DFT results

Crystal  Space group  Functional  Minimum optical phonon frequency ω_min at the Γ point (imaginary modes negative) [cm-1]
ScAlN2  R-3m  PBE  205.3